First-principles data

clean W(110) surface, reaction Hf(NEtMe)4 → C12H31HfN4* + H* (by C-H scission; Hf(NEtMe)4 = tetrakis(ethylmethylamido)hafnium) at a full inhibitor layer of bis(dimethylamino)dimethylsilane (bound by SiMe2(NMe2)2 → SiC4H12N* + C2H6N*; 1.3 per nm²), 1.48 nm² cell by optB88-vdW//r²SCAN+rVV10 (remark: not checked against measurements; an unconfirmed saddle) → transition-state energy relative to the separated reactants 0.78 eV, activation barrier relative to the adsorbed state 1.85 eV, transition-state energy difference between the inhibited and uninhibited surfaces (inhibited − uninhibited, each at its best site) 3.50 eV
Cl interstitial in an amorphous Ga-Zn mixed oxide (Ga:Zn = 1:5 by moles of metal), at a site where it rests at charge -1 as a chloride ion, with Cl bonded to Zn at 2.25 Å, Zn at 2.62 Å, Fermi level at the conduction band minimum, against ½Cl2 by HSE06 (relaxed in HSE06) (remark: a learned potential made the glass; not checked against measurements; one site in one model) → energy required to form the defect in charge state -1 -1.52 eV
PdBe₅ (F4̄3m), r2SCAN structure by r²SCAN + spin-orbit coupling → resistivity–mean free path product, constant-λ approximation 24.7 ×10⁻¹⁶ Ω m²
dissociation step *Ir(CH₂CHCH₂)(CO) → *Ir(CH₂CHCH₂) + *CO on the (110) facet of IrAl terminated by both Al and Ir by harmonic transition-state theory on RPBE//rev-vdW-DF2 → log10 k_fwd (s⁻¹) at 200 °C 6.3, log10 k_fwd (s⁻¹) at 300 °C 7.4, log10 k_fwd (s⁻¹) at 400 °C 8.1, 300 °C reverse rate constant per site at unit coverages, log10(k/s⁻¹) 6.1
a-SiO₂, one triplet O2 molecule, at one cell's lowest site, centred 3.03 Å from the nearest atom of the undisturbed glass, closest contact O to O 3.00 Å, at rest by r²SCAN+rVV10 (remark: a learned potential made the glass; the search can miss sites where the gas takes an electron or reacts) → net Bader charge on the molecule -0.02 e, spin moment on the molecule normalized to the free-molecule value 0.99, separation of the bonded atoms in the molecule 1.224 Å, maximum atomic displacement of the glass 0.06 Å, strain energy E_strain of the host glass 0.01 eV
CoSi₂ (Fm3̄m), fluorite-type structure, under a constant hydrostatic pressure of 4 GPa, in tension along [100], other stresses relaxed, stress and strain counted from the hydrostatic state by DFT (r2SCAN) (remark: run without spin, though a magnetic state lies lower at the highest stress; past the first instability in r2SCAN) → length of the most stretched Si–Si bond at 30% tensile strain 3.431 Å, length of the most stretched Si–Si bond at 32.5% tensile strain 3.497 Å, length of the most stretched Si–Si bond at 35% tensile strain 3.563 Å, length of the most stretched Si–Si bond at 37.5% tensile strain 3.629 Å, length of the most stretched Si–Si bond at 40% tensile strain 3.695 Å, length of the most stretched Si–Si bond at 42.5% tensile strain 3.761 Å
an isolated pair of neutral Cs and Re atoms, lowest electronic state found, head-on collision, by centre-of-mass energy by scalar-relativistic LDA (remark: not checked against measurements; lacks spin-orbit coupling, which matters here) → closest-approach distance at 1 eV 2.153 Å, closest-approach distance at 3 eV 1.994 Å, closest-approach distance at 10 eV 1.783 Å, closest-approach distance at 30 eV 1.552 Å, closest-approach distance at 100 eV 1.270 Å
reaction C₂H₅* + O* → C₂H₄* + OH* on the Ru(0001) surface by harmonic transition-state theory on optB88-vdW//rev-vdW-DF2 (remark: the same calculation in rev-vdW-DF2 missed its lab check on barriers) → log10 of the forward rate constant in s⁻¹ at 200 °C, per site at unit coverages 0.5, log10 of the forward rate constant in s⁻¹ at 300 °C, per site at unit coverages 2.6, log10 of the forward rate constant in s⁻¹ at 400 °C, per site at unit coverages 4.1, 300 °C reverse rate constant per site at unit coverages, log10(k/s⁻¹) 5.5
the reaction MoH2Cp2* + O* → MoH2(Cp)* + cyclo[CH(O)CHCHCHCH]* on Mo(110) precovered with 11.4 O per nm², 1.75 nm² cell by RPBE//rev-vdW-DF2 (remark: the layer rearranges into a lower form than its reference; the layer has a lower arrangement that the search missed; the barrier may be far too high, as the path may not begin at the reactant's lowest pose; the barrier may be too low, as DFT didn't follow the whole path; DFT didn't follow the whole path) → activation barrier with respect to the separately adsorbed reactants 1.46 eV
gas-phase reaction Ru(allyl)2(CO)2 → Ru(allyl)2(CO) + CO by r²SCAN-D4//PBE0-D3(BJ) (remark: this method missed its lab check) → bond-breaking enthalpy at 298 K 169.1 kJ mol⁻¹
MgO (Fm-3m), Ga on Mg's site, in its lowest form at each charge by hybrid DFT (HSE06) (remark: not checked against measurements) → shift of the defect formation energy on -1.5% hydrostatic volume change, q = -1, Fermi level pinned at the valence band maximum 232 meV, shift of the defect formation energy on +1.5% hydrostatic volume change, q = -1, Fermi level pinned at the valence band maximum -226 meV, strain-induced shift in formation energy under -2% in-plane biaxial strain on (001), q = -1, E_F = E_VBM 381 meV, strain-induced shift in formation energy under +2% in-plane biaxial strain on (001), q = -1, E_F = E_VBM -429 meV, formation energy change ΔE_form at the VBM for defect charge -1 (uniaxial stress ∥ [110], -1% strain) 65 meV, formation energy change ΔE_form at the VBM for defect charge -1 (uniaxial stress ∥ [110], +1% strain) -146 meV
amorphous InGaZnO4 of low density (4.75 g/cm³), O atom (bonded to 1 In, 1 Ga and 1 Zn; 3.98 Å from the defect) at interstitial H (charge +1; as a hydroxyl; nearest metals Zn at 2.4 Å, In at 2.5 Å, Zn at 2.6 Å, Ga at 3.3 Å and Ga at 3.7 Å) by HSE06 on r²SCAN geometries (remark: such values missed their lab check; a learned potential made the glass) → ¹⁷O quadrupole coupling constant (C_Q) 3.54 MHz
O interstitial in an amorphous In-Zn mixed oxide (In:Zn = 1:1 by moles of metal), at a site where it rests at charge 0 as a peroxide ion, with O bonded to Zn at 2.12 Å, In at 2.19 Å, and O bonded to In at 2.25 Å, In at 2.34 Å, In at 2.55 Å, Fermi level at the conduction band minimum, against ½O2 by DFT (r2SCAN) (remark: a learned potential made the glass; not checked against measurements, and a related check on crystals missed; one site in one model) → energy required to form the defect in charge state 0 0.47 eV
clean Cu(111) surface, reaction HfCp2Cl2 → Hf(C5H5)2Cl* + Cl* (HfCp2Cl2 = dichlorobis(cyclopentadienyl)hafnium) at a full inhibitor layer of aniline (bound by aniline → C6H6N* + ½ H2; 5.4 per nm²), less one molecule per cell,, 1.48 nm² cell by optB88-vdW//r²SCAN+rVV10 (remark: not checked against measurements; a product has no bond to the surface, and might desorb; a surface atom is drawn up, over an unknown barrier) → reaction energy to the adsorbed products, relative to the separated reactants 1.38 eV
dissociation of an isolated MoCl(CO)₅ molecule into Mo(CO)₅ and Cl⁻ upon capture of a free electron by B2GP-PLYP-D3(BJ)//ωB97X-D3(BJ) (remark: not checked against measurements) → 0 K thermochemical limit for the reaction -1.03 eV
a-Al₂O₃ slab with 7.2 surface OH per nm², reaction [C2H3O2]* + MoF6 → F* + [C2H3O2]MoF5* at a full inhibitor layer of acetic acid (bound by AcOH + OH* → C2H3O2* + H2O; 5.4 per nm²), less one molecule per cell,, 1.11 nm² cell by optB88-vdW//r²SCAN+rVV10 (remark: not checked against measurements; one patch of a glass that a learned potential made; the reference layer relaxed to a lower form; the slab has a lower form) → reaction energy to the adsorbed products, relative to the separated reactants -0.08 eV
isolated neutral O–Cu atom pair, lowest electronic state found, relative to the separate atoms by scalar-relativistic r²SCAN (remark: not checked against measurements) → E_int at R = 0.4 Å 901.9 eV, E_int at R = 0.45 Å 625.2 eV, E_int at R = 0.5 Å 441.4 eV, E_int at R = 0.6 Å 233.2 eV, E_int at R = 0.7 Å 131.3 eV, E_int at R = 0.8 Å 76.60 eV
bare Mo(110) vs. amorphous Si₃N₄ (4.3 nm⁻² NH₂, 4.3 nm⁻² NH), initial uptake of MoOF4 after the inhibitor bis(dimethylamino)dimethylsilane (100 Pa; a full layer wherever it stays), precursor at 10 Pa by transition-state theory on optB88-vdW//r²SCAN+rVV10 (no better than guessing on published processes) (remark: r2SCAN+rVV10 missed its lab check on sticking probabilities; first steps on ideal surfaces, not a film's selectivity; one patch of a glass that a learned potential made; the slab has a lower form; this approach missed its lab check on selectivity; uptake on Mo(110) is rough) → log10 of the relative uptake rate on Mo(110) versus Si₃N₄ at 250 °C 0.0, log10 of the relative uptake rate on Mo(110) versus Si₃N₄ at 400 °C 0.0, log10 of the relative uptake rate on Mo(110) versus Si₃N₄ at 550 °C 0.0
amorphous In₂O₃, O atom (of a hydroxyl; neighbours In at 2.13 Å (which has 6 O), In at 2.29 Å (6 O), In at 2.36 Å (6 O); H at 0.997 Å; 1.0 Å from the defect) at interstitial H (charge -1; as a hydroxyl; nearest metals In at 2.6 Å, In at 2.7 Å, In at 2.8 Å, In at 2.9 Å and In at 2.9 Å) by HSE06 on r²SCAN geometries (remark: such values missed their lab check; a learned potential made the glass; it may ionize in a larger cell; metals trap two of the electrons, and in HSE06 such forms are almost never as stable as charge +1; includes a lasting rearrangement of the glass) → ¹⁷O quadrupole coupling constant (C_Q) -4.48 MHz, EFG asymmetry parameter η 0.32
HfF4(100) with one added HfF4 unit, reaction Hf* + 4 F* → HfF4(g) at the added Hf atom (originally bonded to 6 F), 1.52 nm² cell by ωB97M-V//r²SCAN+rVV10 (remark: not checked against measurements) → E_des of the etch product 2.16 eV
amorphous MoO3 with 4.1 OH per nm² (a model of molybdenum's native oxide), reaction O-H* + Hf(NMe2)4 → O-Hf(NMe2)3* + HNMe2 (Hf(NMe2)4 = tetrakis(dimethylamido)hafnium) at a full inhibitor layer of ethanol (bound by EtOH + OH* → C2H5O* + H2O; 3.4 per nm²), less one molecule per cell,, 1.46 nm² cell, gas at 10 Pa by transition-state theory on HSE06-D3(BJ)//r²SCAN+rVV10 (remark: not checked against measurements; a structure isn't fully relaxed; from a constrained structure, not a true saddle; its electronic state is in doubt; may be too low, as electrons probably enter the slab's coarsely sampled conduction band; one patch of a glass that a learned potential made; the true top may be higher; with estimated vibrations) → Arrhenius activation energy of the surface reaction starting from the adsorbed state at 250 °C 0.30 eV, log10[k(250 °C)/s⁻¹] for the adsorbed precursor state reacting 10.2, log10 of the backward rate constant (s⁻¹) at 250 °C 10.4, log10 of the reactive sticking probability at 250 °C 0.0
the reaction Si2H6* + Cl* → SiH3SiH2* + HCl* on Si-terminated TaSi2(10-12) by rev-vdW-DF2 (remark: this method missed its lab check; an adsorbate has partly split; a lower path, on which other bonds change too, may exist) → activation barrier with respect to the separately adsorbed reactants 2.11 eV
thermal atomic layer deposition of NbSi₂ from NbF₅ followed by Si₃H₈ on the Si-terminated NbSi₂(101̄2) surface, doses: 10 Pa for 2 s then 100 Pa for 10 s, with 5 s purges by a mean-field microkinetic model on rev-vdW-DF2 (worse than guessing on published processes) (remark: this model missed its lab check; saturation is unsure, as dense layers rebuild the surface; self-limited growth) → net Nb gain per ALD cycle at a substrate temperature of 100 °C 5.4 atoms/nm², net Si gain per ALD cycle at a substrate temperature of 100 °C 11 atoms/nm²
zincblende Si₀.₅Ge₀.₅ (F4̄3m), Cu dopant on a Si site (CuSi), an ordered alloy, charge 0, spin 1/2, about Cs symmetry, nucleus: Cu with 4 Ge at 2.33 to 2.39 Å, part of the defect, 2.39 Å from the atom with the most spin by hybrid DFT (HSE06) (remark: transition-metal guests' couplings missed their lab check; not the lowest state that a search found; not HSE06's ground state; probably depends on the cell's size; a mean over unlike nuclei or directions; sensitive to the k-mesh; rough, as it's sensitive to the k-mesh; the orbital term is left out, and may be large) → ⁶³Cu anisotropic hyperfine constant b (A∥ = a + 2b) 52.3 MHz